Simulation summary

Calculations on Y2PdAu (space group Fm-3m) with r2SCAN meta-GGA yield a shear modulus μ of 31 GPa and a Young modulus of 83 GPa.

With r2SCAN+rVV10, we obtain for HgSn6As18 (space group R-3m) a shear modulus μ of 19 GPa and a Young modulus of 48 GPa.

With HSE06 hybrid DFT, we obtain for ordered Mg0.8Zn0.2O (space group I4/m) a volume per atom of 9.4 Å^3/atom.

Calculations on Ca8Ni15SiO24(O2)8 (space group Cm) with r2SCAN+U yield an incompressibility of 87 GPa.

With r2SCAN meta-GGA, we obtain for the (100) facet of BiNiO(AsO4) (space group P-1) a surface energy of 0.53 J m⁻².

Calculations on Sc3Ni8Pt (space group R3m) with r2SCAN meta-GGA (remark: the magnetic order is undecided) yield a maximum atomic magnetic moment μ_max of 0.32 Bohr magnetons, a saturation magnetic polarisation Js of 0.12 T, a Fermi-level spin polarization magnitude of 38 % and an energy advantage of parallel spin alignment over the best alternative arrangement of 4 meV per magnetic atom.

Calculations on Li on the Mg site in ordered Mg0.8Cd0.2Te (space group I-4) with the study of a defect (r2SCAN, against HSE06's band edges, with one trapped carrier's self-interaction removed) yield a defect formation enthalpy at mid-gap EF under the growth conditions most favourable to the defect of 0.15 eV.

Calculations on Gd2V2O2Se3 (31-1) (space group C2/m) with r2SCAN meta-GGA yield a surface energy of 0.76 J m⁻².

With r2SCAN+rVV10, we obtain for ordered CdSe0.2S0.8 (11-20) (space group R3m) a VBM depth below vacuum of 6.15 eV.

Calculations on Cs2Ag3Cu3Ge8Si6S24 (space group R3) with r2SCAN+rVV10 yield a volume per atom of 21.7 Å^3/atom.

With r2SCAN meta-GGA, we obtain for Li3BaCaPN4 (space group P-1) a calculated direct band gap of 3.01 eV.

Calculations on CaBeAlPN4 (space group P3_1) with r2SCAN meta-GGA yield a magnetization M of 0.00 μ_B/atom.

Calculations on CrB-type HfNi with r2SCAN meta-GGA yield an rms electron velocity at the Fermi level of 4.06 10⁵ m/s, a plasma frequency ωp along a of 4.23 eV, a b-axis plasma frequency of 3.70 eV and a plasma frequency along the c axis of 3.56 eV.

Calculations on In2Si2O7 (space group P2_1/c) with HSE06 hybrid DFT yield a formation energy of -2.35 eV per atom.

With r2SCAN+U+rVV10, we obtain for Ba4Ti2O7(O2) (space group P4/mmm) a calculated direct band gap of 2.26 eV.

Calculations on Fe3PtN (space group Pm-3m) with r2SCAN meta-GGA yield a formation energy of -0.22 eV per atom.